DFT results

With HISS, we obtain for an unsaturated bond on a Ga atom bonded to three As atoms, close to the interface of HfO<sub>2</sub> on GaAs(110) (1.0 Å into the GaAs from interface 1, the upper (110) face of GaAs against HfO2, total charge 0, reaction: Ga• + H2O → Ga-OH + H) (remark: one path at one site in one model; the released atom ends up bonded, not free; may include a change elsewhere in the stack; not checked against measurements) an E<sub>TS</sub> relative to neutral DB + H<sub>2</sub>O(g) of 0.91 eV and an energy of the reaction-path end point relative to the neutral dangling bond and H<sub>2</sub>O at infinite separation of -0.34 eV.